DFT results

A surface N atom (bonded to 5 Ta, and to Ru of the adsorbate; 0.8 Å below the adsorbate-free surface's top heavy atom) beside intact adsorbed RuO4 on clean c-TaN(100) with a distorted structure (coverage 0.65 per nm²) was studied in r2SCAN+rVV10 (remark: the thin slab distorts; the surface is metastable, as it has a lower form; partly dissociated, with a bond stretched by over 18%; may be in another magnetic state; a bond of the surface opens), where its length of the shortest nitrogen–tantalum bond equals 2.04 Å, its longest N–Ta bond equals 2.22 Å and its N–Ru(ads) bond length equals 2.56 Å.